Calculated properties

Formula; Space group; Case; Theory; Remark; Isotropic ¹³C hyperfine coupling constant [MHz]; Axial component b of the carbon-13 hyperfine tensor (A∥ = a + 2b) [MHz]
4H-SiC; P63mc; Cu on Si's site, 4H polytype, charge +1, spin 1, on the hexagonal site of Si, about C1 symmetry, nucleus: C with 4 Si at 1.88 to 1.89 Å, 2.98 Å from the atom with the most spin; r²SCAN on HSE06 geometries; in a test radical the isotropic part was over 25% off the all-electron value; 6.72; 2.46